[r2SCAN] ZnSe(100) surface (P4_2/mnm, no. 136), 10.3 Å slab: E_vac − E_CBM = 3.70 eV [measured: ZnSe (cubic, F-43m): electron affinity = 4.09 eV]
[LDA] SrCa2Te3 (Immm), (010) surface, 16.1 Å film: E_vac − E_CBM = 3.19 eV
[PBEsol] MgAcReO6(11-20) surface (P312, no. 149), 7.9 Å slab: E_vac − E_CBM = 5.24 eV
[HSE06] In2Ga3N3As2(010) surface (Cm, no. 8), 3.6 Å slab: E_vac − E_CBM = 3.25 eV
[optB88-vdW] Cd2SPo(110) surface (I-42d, no. 122), 4.4 Å slab: E_vac − E_CBM = 3.43 eV
[r2SCAN] LiAgSO4(100) surface (I-4, no. 82), 5.1 Å slab: E_vac − E_CBM = 3.41 eV
[LDA] ordered Cd0.8Hg0.2S0.6Se0.4(010) surface (Imm2, no. 44), 10.5 Å slab: E_vac − E_CBM = 4.70 eV
[r2SCAN] CdSn4Se5(100) surface (I4/m, no. 87), 9.3 Å slab: E_vac − E_CBM = 3.77 eV
[r2SCAN+rVV10] La2LuScO6(11-20) surface (P3m1, no. 156), 5.6 Å slab: E_vac − E_CBM = 1.18 eV
[r2SCAN] CdO (P63/mmc), (0001) surface, 7.1 Å film: E_vac − E_CBM = 4.61 eV
[HSE06] RbScGeCl6(11-20) surface (P312, no. 149), 10.0 Å slab: E_vac − E_CBM = 2.97 eV
[LDA] Tl2ZrBr6(110) surface (C2/m, no. 12), 11.9 Å slab (remark: doubtful: the cells may differ in a second way, such as a distortion that only some of them made, so their differences needn't come from the stated change): E_vac − E_CBM = 4.27 eV
[WC] CdSnO3(100) surface (Pnma, no. 62), 11.2 Å slab: E_vac − E_CBM = 5.49 eV
[HSE06+D3] VCl3 (P-31m, no. 162), 2D sheet, 1L: E_vac − E_CBM = 5.24 eV
[HSE06] KBiSSe(11-20) surface (R3m, no. 160), 10.4 Å slab: E_vac − E_CBM = 2.87 eV
[SG4] MgHg4STe4 (I-4m2), (100) surface, 9.1 Å film: E_vac − E_CBM = 4.37 eV
[PBEsol] CaMgGe(001) surface (Pnma, no. 62), 8.3 Å slab: E_vac − E_CBM = 2.66 eV
[r2SCAN+D3(BJ)] ordered PtSe1.8Te0.2 (Cm, no. 8), 2D sheet, 2-layer stack (remark: doubtful): E_vac − E_CBM = 4.75 eV
[r2SCAN+rVV10] PdNiTe (Pnma), (010) surface, 3.7 Å film: E_vac − E_CBM = 4.55 eV
[r2SCAN] ordered Rb0.5K0.5ZnP(11-20) surface (P-3m1, no. 164), 6.1 Å slab: E_vac − E_CBM = 2.48 eV
[PBEsol] CdHg4Se4Te (I-4m2), (100) surface, 6.6 Å film: E_vac − E_CBM = 4.54 eV
[v2-sregTM] Ag2TlAsS4(100) surface (I222, no. 23), 10.0 Å slab (remark: doubtful: the cells may differ in a second way, such as a distortion that only some of them made, so their differences needn't come from the stated change): E_vac − E_CBM = 4.14 eV
[vdW-DF3-opt1] Ag2SnS2Se(100) surface (Cmc2_1, no. 36), 6.1 Å slab: E_vac − E_CBM = 4.33 eV
[HSE06] BaMg2Bi2 (I4/mmm), (101) surface, 17.6 Å film: E_vac − E_CBM = 3.64 eV
[SOGGA] K2MgSnTe4(100) surface (I-42m, no. 121), 8.6 Å slab: E_vac − E_CBM = 3.98 eV
[PBEsol] SnN2 (Pa-3), (001) surface, 10.2 Å film: E_vac − E_CBM = 4.00 eV
[LDA] ZrICl (C2/m, no. 12), 2D sheet, 2-layer stack: E_vac − E_CBM = 3.53 eV
[HSE12s] ordered GaSe0.5S0.5 (Pm, no. 6), 2D sheet, 1L: E_vac − E_CBM = 3.52 eV
[LDA] ZrO2(110) surface (Pca2_1, no. 29), 7.3 Å slab: E_vac − E_CBM = 2.67 eV [measured: ZrO2 (phase not stated): electron affinity = 2.5 eV]
[r2SCAN] KLiS (P4/nmm), (100) surface, 4.3 Å film: E_vac − E_CBM = 0.81 eV
[PBEsol] NaCl-type BaPo(110) surface, 7.5 Å slab: E_vac − E_CBM = 2.82 eV
[HSE06] CsCaSbBr6(11-20) surface (P312, no. 149), 7.3 Å slab: E_vac − E_CBM = 3.60 eV